Computed values

Formula, System, Theory, Remark, "Eth (thermochemical, 0 K) [eV]"
the gas-phase dissociative ionization e⁻ + Hf(NMe2)(OH)3 → Hf(NMe2)(OH)2⁺ + OH + 2 e⁻, -, PBE0-D3(BJ)//ωB97X-D3(BJ), not checked against measurements, 11.42
gas-phase dissociative ionization e⁻ + GeH3(tBu) → GeH2(tBu)⁺ + H + 2 e⁻, -, PBE0-D3(BJ)//ωB97X-D3(BJ), not checked against measurements, 10.40
electron-impact ion-pair formation from gas-phase TiCl2Br giving TiClBr⁺ and Cl⁻, -, PBE0-D3(BJ)//ωB97X-D3(BJ), not checked against measurements, 8.93
the gas-phase ion-pair formation e⁻ + HCOOMe → CH3OCO⁺ + H⁻ + e⁻, parent molecule: methyl formate, ωB97M-V//ωB97X-D3(BJ), not checked against measurements, 10.77
the gas-phase ion-pair formation e⁻ + NCl2 → NCl⁺ + Cl⁻ + e⁻, -, ωB97M-V//ωB97X-D3(BJ), not checked against measurements, 9.19
PCl2⁺ + O + 2e⁻ channel in electron ionization of gaseous POCl2, -, r2SCAN-D4//ωB97X-D3(BJ), not checked against measurements, 13.70
TaF3⁺ + H + 2e⁻ channel in electron ionization of gaseous TaHF3, -, B2GP-PLYP-D3(BJ)//ωB97X-D3(BJ), not checked against measurements, 10.71
gas-phase electron-impact dissociative ionization SeHF + e⁻ → H⁺ + SeF + 2e⁻, -, CCSD(T)//ωB97X-D3(BJ), not checked against measurements, 16.67
gas-phase dissociative electron attachment e⁻ + HfMeCl → HfCl⁻ + CH3, -, r2SCAN-D4//ωB97X-D3(BJ), not checked against measurements, 2.50
"electron-induced cleavage of a free NbO(OH)2 molecule into neutral NbO(OH), the OH⁺ fragment ion and 2 outgoing electrons", -, PBE0-D3(BJ)//ωB97X-D3(BJ), not checked against measurements, 18.15
"e + W(CO)4(PF3) → CO + W(CO)3(PF3)+ + 2e (dissociative ionization, gas phase)", -, ωB97M-V//ωB97X-D3(BJ), not checked against measurements; far from the other functionals, 9.76
LaClBr⁺ + Cl + 2e⁻ channel in electron ionization of gaseous LaCl2Br, -, PBE0-D3(BJ)//ωB97X-D3(BJ), not checked against measurements, 11.18
the gas-phase dissociative ionization e⁻ + GaF(NH2) → GaF⁺ + NH2 + 2 e⁻, -, ωB97M-V//ωB97X-D3(BJ), not checked against measurements, 11.75
gas-phase dissociative electron attachment e⁻ + triazole → C2H2N3⁻ (SMILES C1=NC=N[N]1) + H, "parent molecule: 1,2,4-triazole", B2GP-PLYP-D3(BJ)//ωB97X-D3(BJ), not checked against measurements, 1.23
the gas-phase dissociative electron attachment e⁻ + NiH(dmap) → NiH + dmap⁻, dmap: 1-dimethylamino-2-propoxo, ωB97M-V//ωB97X-D3(BJ), not checked against measurements, 1.81
gas-phase dissociative ionization e⁻ + Mo(NCMe) → Mo⁺ + MeCN + 2 e⁻, NCMe: acetonitrile, ωB97M-V//ωB97X-D3(BJ), not checked against measurements, 7.49
gas-phase dissociative ionization e⁻ + MoCl2(NCMe) → MoCl2⁺ + MeCN + 2 e⁻, NCMe: acetonitrile, PBE0-D3(BJ)//ωB97X-D3(BJ), not checked against measurements, 10.43
dissociative electron attachment to gas-phase InOI yielding InO⁻ + I, -, CCSD(T)//ωB97X-D3(BJ), not checked against measurements, -0.16
electron-impact ion-pair formation from gas-phase SiCl(OSiH3) giving Si(OSiH3)⁺ and Cl⁻, -, ωB97M-V//ωB97X-D3(BJ), not checked against measurements, 7.23
electron-impact ion-pair formation from gas-phase MoF2Cl giving MoF2⁺ and Cl⁻, -, PBE0-D3(BJ)//ωB97X-D3(BJ), not checked against measurements, 9.41
gas-phase electron-impact dissociative ionization InCl2(PH3) + e⁻ → Cl⁺ + InCl(PH3) + 2e⁻, -, PBE0-D3(BJ)//ωB97X-D3(BJ), not checked against measurements, 15.15
HNO⁺ + H + 2e⁻ channel in electron ionization of gaseous H2NO, -, ωB97M-V//ωB97X-D3(BJ), not checked against measurements, 12.89
the gas-phase ion-pair formation e⁻ + N(OH) → N⁺ + OH⁻ + e⁻, -, PBE0-D3(BJ)//ωB97X-D3(BJ), not checked against measurements, 16.38
the gas-phase dissociative electron attachment e⁻ + TeOCl2 → TeOCl + Cl⁻, -, CCSD(T)//ωB97X-D3(BJ), not checked against measurements, -0.88
NH2⁺ + H + 2e⁻ channel in electron ionization of gaseous NH3, -, r2SCAN-D4//ωB97X-D3(BJ), -, 15.44
gas-phase dissociative ionization e⁻ + ZnMe(SiCl3) → ZnMe + SiCl3⁺ + 2 e⁻, -, r2SCAN-D4//ωB97X-D3(BJ), not checked against measurements, 10.87
gas-phase dissociative ionization e⁻ + BH(OiPr) → B(OiPr) + H⁺ + 2 e⁻, -, PBE0-D3(BJ)//ωB97X-D3(BJ), not checked against measurements, 16.14
gas-phase DEA channel Si(CF3)F + e⁻ → SiF⁻ + CF3, -, r2SCAN-D4//ωB97X-D3(BJ), not checked against measurements, 1.74
gas-phase dissociative electron attachment e⁻ + ScCl2(OEt) → ScCl2⁻ + OEt, -, CCSD(T)//ωB97X-D3(BJ), not checked against measurements; spin-contaminated; a structure keeps a stray imaginary mode, 3.77
gas-phase dissociative ionization e⁻ + GeMe3(acac) → GeMe3⁺ + acac + 2 e⁻, acac: acetylacetonato, ωB97M-V//ωB97X-D3(BJ), not checked against measurements, 9.60
RhCl2⁺ + Br + 2e⁻ channel in electron ionization of gaseous RhCl2Br, -, CCSD(T)//ωB97X-D3(BJ), not checked against measurements; a ground state's spin is unsure, 11.77
ionizing electron collision that splits a free SrBr molecule to give Br + Sr⁺ + 2e, -, PBE0-D3(BJ)//ωB97X-D3(BJ), not checked against measurements, 9.39